Computed values

formula & space group & case & functional & largest atomic spin magnetic moment [μB] \\
\hline
AlVSe2S2 & Pm & sheet, 1 layer & PBE+D3(BJ) & 0.466 \\
MoWTe4 & P-6m2 & neutral W-on-Te antisite (next to 3 W), 24-atom cell & PBE & 0.000 \\